FeCrO₅P [C2/c, No. 15]
functional: r²SCAN+U
mean atomic volume: 11.0 Å³/atom

CuMnSeI [I212121]
functional: HSE
formation enthalpy: -0.66 eV per atom

FeNiCs₂O₄ [P-1, No. 2]
functional: r²SCAN+U
net spin moment: 0.00 Bohr magnetons per atom

Ir₃Ta₂Hf₃ [P6₃/mcm, No. 193]
functional: r²SCAN
net spin moment: 0.00 Bohr magnetons per atom

V₂Ni₃O₆ [P-1, No. 2]
functional: r²SCAN+U
formation enthalpy: -1.75 eV per atom

hafnium dodecaboride [Fm-3m, No. 225]
functional: r²SCAN
mean atomic volume: 7.7 Å³/atom

MgCuTlSe₂ [I-4m2, No. 119]
functional: GGA-PBEsol
mean atomic volume: 22.6 Å³/atom

popovite (Cu₅O₁₀As₂)
functional: r²SCAN
calculated band gap Eg: 0.76 eV

MnRb₂Br₄ [I4/mmm, No. 139]
functional: r²SCAN+U
mean atomic volume: 35.0 Å³/atom

PbPt₂Ba [P6₃/mmc, No. 194]
functional: r²SCAN
calculated band gap Eg: 0.00 eV

Fe₂LiF₆ [P2₁, No. 4]
functional: r²SCAN+U
density: 3.79 g cm⁻³
energy relative to the most stable decomposition products: 12 meV atom⁻¹

Cu2BeSiTe4 [I-42m]
functional: r²SCANh
mean atomic volume: 25.0 Å³/atom